DFT-r2SCAN run on Mg2Ni2Ga3 in C2/m finished: states at the Fermi level = 0.28 per eV per atom
DFT-r2SCAN run on Sc4NiRh2 in R-3m finished: states at the Fermi level = 0.51 per eV per atom
DFT-r2SCAN run on La6CoZn2 in P-62m finished: states at the Fermi level = 1.15 per eV per atom
r²SCAN+rVV10 run on TlBa6I5 in C2/m finished: states at the Fermi level = 0.42 per eV per atom
DFT-r2SCAN run on Sc4Ni3Ga in R-3m finished: states at the Fermi level = 0.53 per eV per atom
DFT-r2SCAN run on Ba2PdPt3 in R-3m finished: states at the Fermi level = 0.30 per eV per atom
DFT-r2SCAN run on Y4Pt5Cu in C2/m finished: states at the Fermi level = 0.40 per eV per atom
DFT-r2SCAN run on Ba4Sn5Ge2 in P2/m finished: states at the Fermi level = 0.51 per eV per atom
DFT-r2SCAN run on V3Rh7 in C2/m finished: states at the Fermi level = 0.74 per eV per atom
r²SCAN+rVV10 run on La8Sb3P3 in C2 finished: states at the Fermi level = 0.83 per eV per atom
DFT-r2SCAN run on La4Ni2Zn3 in P2/m finished: states at the Fermi level = 0.72 per eV per atom
DFT-r2SCAN run on LaIr2GaSn in P4/nmm finished: states at the Fermi level = 0.67 per eV per atom
DFT-r2SCAN run on Mg2Rh3Ga in Cmmm finished: states at the Fermi level = 0.34 per eV per atom
DFT-r2SCAN run on Mg4HfZn5 in P4/mmm finished: states at the Fermi level = 0.30 per eV per atom
DFT-r2SCAN run on Sr2CaYS4 in P2/m finished: states at the Fermi level = 0.23 per eV per atom
DFT-r2SCAN run on Cu4AgAu3 in I4/mmm finished: states at the Fermi level = 0.28 per eV per atom